Compound  Space group  Case  Method  Density of states within about 0.2 eV of the Fermi energy [states/eV per atom]
YPt5Al2  I4/mmm  (100)-oriented surface, film thickness 8.1 Å  r²SCAN  0.402
ScAgGa  Immm  (100) surface, 6.7 Å film  vdW-DF2  1.058
Hf5Fe4Pd  P4/mmm  (101)-oriented surface, film thickness 12.1 Å  GGA-PBEsol  0.796
RuIrCuAl  P4mm  (110) surface, 4.0 Å film  HISS+SOC  0.385